Crystal	Space group	Method	Isochoric specific heat at 298 K [J/(g K)]
NiAs₂O₆	P3̄1m	r2SCAN+U	0.497
sodium barium zirconium fluoride NaBaZrF₇	Pnma	r2SCAN	0.561
Ba2Cu(AsO4)2	C2/m	r2SCAN	0.403
magnesium vanadium oxide MgV₄O₁₀	Amm2	r2SCAN+U	0.689
potassium plumbate	Pnma	r2SCAN	0.393
Rb₂PtI₆O₁₈	R3̄	r2SCAN	0.371
BiAgOTe	P4/nmm	r2SCAN	0.205
lanthanum manganese iron sulfide La₃MnFeS₇	P6₃	r2SCAN	0.369
Al₂Se₂S	Imm2	r2SCAN+rVV10	0.447
dysprosium nickel antimonide DyNiSb	F4̄3m	r2SCAN	0.210
calcium platinum oxide Ca₂PtO₄	Cmmm	r2SCAN	0.401
zirconium titanium sulfide Zr₂TiS₆	C2/m	r2SCAN+rVV10	0.477
anti-CdCl2-type cesium oxide	R3̄m	r2SCAN+rVV10	0.256
thorite (thorium silicate)	-	r2SCAN	0.323
LiMn₃H₆Se₈O₂₄	R3̄	r2SCAN+U	0.585
potassium carbonate	P2₁/c	r2SCAN	0.776
bismuth zinc vanadium oxide BiZn₂VO₆	P1̄	r2SCAN	0.400
InPSe₃S	P1	r2SCAN+rVV10	0.327
CrO(SeO4)	P-1	r2SCAN	0.589
Ba2AgScO4	P4/mmm	r2SCAN	0.348
indium chromium fluoride In₃CrF₆	R3̄	r2SCAN+U	0.438
tetragonal VPbO₃	-	r2SCAN+U	0.324
PNF₂	Cmc2₁	r2SCAN+rVV10	0.766
Sr₂H₃I	P3̄m1	r2SCAN	0.329
titanium tantalum oxide TiTa₃O₆	R3̄	r2SCAN+U	0.280
barium strontium calcium telluride Ba₃SrCa₂Te₆	C2/m	r2SCAN+rVV10	0.218
potassium beryllium arsenide K₄BeAs₂	R3̄m	r2SCAN+rVV10	0.516
Cd₂Si₂AsP₃	C2	r2SCAN	0.385
Ba2Ca2BiAsO	I4mm	r2SCAN+rVV10	0.253
Tl6SI4	P4/mnc	r2SCAN+rVV10	0.154
magnesium zinc palladium oxide MgZnPdO₄	Imma	r2SCAN	0.493
strontium calcium telluride Sr₅CaTe₆	C2/m	r2SCAN+rVV10	0.235